Nb3As2P (Imm2), (010) surface, 15.2 Å film by vdW-DF-cx (remark: doubtful: it includes the strain energy of another functional's geometry) → γ$_{surf}$ 2.88 J m-2
Pb3SnSeTe3 (R3m) by r2SCAN → cell parameter a 9.055 Å, c-axis length 44.40 Å
MgZn$_4$S$_4$Te (R3m, rhombohedral) by PBEsol → Debye temperature Θ$_D$ from the average sound velocity 305.1 K
Li4Rh2AlGa (P-4m2) by r2SCAN → ρ$_{calc}$ 5.214 g/cm³, mean nearest-neighbour (NN) spacing 2.557 Å, mean Ga–neighbor distance (8 nearest neighbors) 2.569 Å, mean Al–neighbor distance (8 nearest neighbors) 2.582 Å
Nb$_3$Te$_2$ (niobium telluride) (I4/mmm, tetragonal), 2D sheet, thickness of 2 layers by vdW-DF3-opt2 → mean density of states in a window of roughly ±0.2 eV centred on E$_F$ 0.493 states/eV per atom
SrMgZnGa2 (I-4m2), (100) surface, 8.7 Å film by HSE12s → mean density of states in a window of roughly ±0.2 eV centred on E$_F$ 0.441 states/eV per atom
LaSn2Sb (P4/mmm), As substituting for Sb, 1 in 8 by PBEsol → ΔE$_{sub}$ 0.00 eV
Ir$_4$Rh intermetallic (C2/m, monoclinic), Pt atom occupying a Rh lattice site, 1/6 substitution by optPBE-vdW (remark: doubtful: it includes the strain energy of another functional's geometry) → ΔE$_{sub}$ 0.32 eV
Zr$_3$CuAl$_3$Si$_2$ (zirconium copper aluminum silicide) (P$\bar{6}$2m, hexagonal), (10$\bar{1}$0) slab, thickness t = 17.4 Å by HSE06 (remark: doubtful: it includes the strain energy of another functional's geometry) → γ$_{surf}$ 1.87 J m-2
ScRh$_4$ intermetallic (I4/m, tetragonal), (110) slab, thickness t = 4.3 Å by HSE06 → theoretical band-gap energy 0.00 eV
Pt$_2$PdIn$_4$ intermetallic (R$\bar{3}$m, rhombohedral), (10$\bar{1}$1) slab, thickness t = 3.6 Å by r2SCAN → mean nearest-neighbour (NN) spacing 2.667 Å, slab thickness between the outermost nuclei 1.883 Å, min. internuclear distance 2.652 Å
(010) In$_5$P$_2$As$_2$Sb surface (Cm, monoclinic), thickness t = 6.5 Å by r2SCAN → electron affinity 4.42 eV
Hf$_4$Ni$_7$PdSn$_4$ intermetallic (P$\bar{4}$3m, cubic) by HISS → theoretical band-gap energy 0.00 eV
Magnéli phase Ti$_6$O$_{11}$ by MS-PBEl → mean density of states in a window of roughly ±0.4 eV centred on E$_F$ 0.395 states/eV per atom, spin polarisation in the vicinity of the Fermi level 56.07 %, maximum site-projected spin moment 0.468 μ_B
Sr$_2$RuGa$_3$ intermetallic (P6$_3$/mmc, hexagonal), (10$\bar{1}$0) slab, thickness t = 9.9 Å by PBEsol → mean density of states in a window of roughly ±0.2 eV centred on E$_F$ 0.610 states/eV per atom
(100) GaAl$_4$AsSb$_4$ surface (Imm2, orthorhombic), thickness t = 8.6 Å by PBEsol → γ$_{surf}$ 0.62 J m-2